Simulation summary

Within DFT (PBEsol), Ga$_5$N$_2$P$_2$As (#44) is found to have an incompressibility of 108 GPa.